With r2SCAN+rVV10, we obtain for the (112) face of silicon diselenide (SiSe2) [I-42d, #122] a surface energy of 0.72 J/m².
Calculations on V2Mo2O11 [Imm2, #44] with r2SCAN+rVV10 yield a volume of 12.2 Å³ per atom.
With r2SCAN+rVV10, we obtain for Hf5AuBi2 [Pnma, #62] a net magnetic moment of 0.00 μB per atom.
Calculations on Nb6V3O11 [P-3m1, #164] with r2SCAN+U yield a density of 6.42 g/cm³ and an energy above competing phases of 16 meV/atom.
Calculations on Au2InAlTe4 [I222, #23] (temperature: 300) with r2SCAN+rVV10 yield a lattice thermal conductivity in its best direction at 300 K by the Boltzmann equation in r2SCAN of 1.64 W/(m K), a mean lattice thermal conductivity with one isotope of each element at 300 K by the Boltzmann equation in r2SCAN of 1.28 W/(m K), a share of the heat-carrying phonons' scattering that is by four-phonon collisions at 300 K by the Boltzmann equation in r2SCAN of 17.8 %, a free path beyond which half of the heat is carried at 300 K by the Boltzmann equation in r2SCAN of 48.3 nm, a lattice thermal conductivity along a at 300 K by the Boltzmann equation in r2SCAN of 1.64 W/(m K) and a lattice thermal conductivity along b at 300 K by the Boltzmann equation in r2SCAN of 0.65 W/(m K).
With r2SCANh, we obtain for LaYTi2O5S2 [I4mm] a calculated band gap of 1.81 eV.
Calculations on Th3As4 [I-43d] (temperature: 300) with Boltzmann equation in r2SCAN yield a mean lattice thermal conductivity at 300 K by the Boltzmann equation in r2SCAN of 3.30 W/(m K), a lattice thermal conductivity in its worst direction at 300 K by the Boltzmann equation in r2SCAN of 3.30 W/(m K), a ratio of the best direction's lattice thermal conductivity to the worst's at 300 K by the Boltzmann equation in r2SCAN of 1.00, a mean width of the phonons, as a share of their frequency, at 300 K by the Boltzmann equation in r2SCAN of 0.72 % and a share of the lattice thermal conductivity that is tunnelling between modes at 300 K by the Boltzmann equation in r2SCAN of 3.83 %. Experiment gives it a thermal conductivity of 5.44 W/(m K).
Calculations on Zn8CrSn3O2N10 [Pc, #7] with r2SCAN yield a net magnetic moment of 0.00 μB per atom.
Calculations on Li4SnC4 [P-3m1] with r2SCAN yield a net magnetic moment of 0.00 μB per atom.
Calculations on Sc3SnN (110) [Pm-3m, #221] with PBEsol yield a work function of 2.79 eV.
Calculations on Fe2Sb2O(CO2)2F14 [P1] (element: O) with r2SCAN+U, with a core hole and no reference yield a mean O 1s binding energy with a core hole in r2SCAN+U of 530.18 eV.
With r2SCAN, we obtain for Nd3CuO [Cmcm, #63] a volume of 22.8 Å³ per atom.
With r2SCAN+rVV10, we obtain for ZnGa2SiN4 [I-42m] a volume of 10.7 Å³ per atom.
Calculations on zinc-blende boron nitride with r2SCAN yield a density of 3.50 g/cm³, an energy above competing phases of 59 meV/atom and a cohesive energy of 6.81 eV/atom. Experiment gives it a density of 3.49 g/cm³ (cubic (c-BN)) and a cohesive energy of 309 kcal/mol (cubic, four-coordinate structure).
With r2SCAN+U, we obtain for iron(III) oxide (Fe2O3) [C2/m, #12] a shear modulus of 40 GPa and a Young's modulus of 111 GPa. When Fe2O3 (hematite, R-3c) is measured, the shear modulus is 91 GPa (298 K) and the Young's modulus is 200 GPa (approximate).
With r2SCAN, we obtain for the (121) surface of BeGaBO4 [I-4] (remark: may be polar) a surface energy of 1.47 J/m².
Calculations on Te8Se (201) [C2, #5] with r2SCAN yield a surface energy of 0.13 J/m².
Calculations on Cu3Zn2S5 [R3m, #160] with r2SCAN, for the best-conducting or the mean polarisation yield an energy of the lowest plasmon for the best-conducting or the mean polarisation of 2.15 eV.
With HSE06, we obtain for CaGa2P2 [R-3m, #166] a least vertical distance from the electrons' band to the next, near its edge, in HSE06, up to 5 eV of 0.64 eV.
Calculations on HgCd2PoTe2 [P3m1, #156] with r2SCAN+rVV10 yield a shear modulus of 12 GPa and a Young's modulus of 34 GPa.
With r2SCAN, we obtain for Ni2HfS4 [I41/a, #88] a calculated least direct gap of 0.43 eV.
Calculations on TlCuCd2Sb2Se2S4 [I-42m] (temperature: 300) with HSE06 yield a share of the heat-carrying phonons' scattering that is by four-phonon collisions at 300 K by the Boltzmann equation in HSE06 of 24.5 % and a free path beyond which half of the heat is carried at 300 K by the Boltzmann equation in HSE06 of 1.9 nm.
Calculations on half-Heusler TaIrSn (temperature: 300) with Boltzmann equation in the hybrid HSE06 yield a mean lattice thermal conductivity at 300 K by the Boltzmann equation in HSE06 of 23.31 W/(m K), a lattice thermal conductivity in its worst direction at 300 K by the Boltzmann equation in HSE06 of 23.31 W/(m K), a ratio of the best direction's lattice thermal conductivity to the worst's at 300 K by the Boltzmann equation in HSE06 of 1.00, a mean width of the phonons, as a share of their frequency, at 300 K by the Boltzmann equation in HSE06 of 0.30 % and a share of the lattice thermal conductivity that is tunnelling between modes at 300 K by the Boltzmann equation in HSE06 of 0.00 %.
Calculations on PtSiS [P213, #198] with r2SCAN+rVV10 yield a density of 8.72 g/cm³, an energy above competing phases of 36 meV/atom and a cohesive energy of 5.47 eV/atom.
Calculations on Cu2TiTe3 [Pmmn, #59] (temperature: 300) with r2SCAN+rVV10 yield a lattice thermal conductivity along c at 300 K by the Boltzmann equation in r2SCAN of 0.58 W/(m K).
Calculations on magnesium metagermanate ilmenite (10-14) with r2SCAN yield a surface energy of 1.39 J/m².
With r2SCAN+rVV10, we obtain for CaGe(BF4)Cl3 [R-3, #148] a density of 2.46 g/cm³, an energy above competing phases of 67 meV/atom and a cohesive energy of 4.57 eV/atom.
With r2SCAN, we obtain for Ni2Ga [Pnma, #62] a formation energy of -0.33 eV per atom.
Calculations on V2BS [P63/mmc, #194] with PBEsol yield a net magnetic moment of 0.00 μB per atom.
Calculations on Pb2Cd3O7 [Cmc21] with HSE06 yield a calculated least direct gap of 0.74 eV.
Calculations on silver indium telluride (AgInTe2) [Pna21, #33] with HSE06 yield a calculated band gap of 1.07 eV. Experimentally, AgInTe2 (I-42d) has a band gap of 1.0 eV (bulk).
Calculations on Cs2HfF6 [P-3m1] with r2SCAN0 yield an electronic permittivity of 2.14, a lowest optical vibration at Γ of 56 cm⁻¹ and a highest vibration at Γ, with the longitudinal shift of 595 cm⁻¹.